Computed values

Formula, Space group, Method, Remark, Compression modulus [GPa]
Sr₆HfO₈, Fm3̄m, MACE-MPA-0 (machine-learned potential), -, 81
Li₃Al₂GaO₆, C2/m, DFT-PBEsol, -, 144
TaW2ReSe8, Pmm2, rVV10, "doubtful: the cells may be in different spin or electronic states, so their differences needn't come from the stated change", 49
TaAs₂ (tantalum diarsenide), I4/mmm, DFT-PBEsol, -, 159